At the RPBE level, diffusion of the pair of substitutional Al and a vacancy on Si sites along the (113) twin boundary in C54 TiSi2 (a < b < c) (remark: not checked against measurements) shows a segregation energy relative to the same defect in bulk TiSi2 (negative = favourable) of -2.29 eV.